[ωB97X-D3(BJ)] gaseous LaH(OiPr)2⁺, doublet, rearranged, cation of: hydridodiisopropoxolanthanum: shortest La-H distance = 3.145 Å, shortest La-O distance = 2.077 Å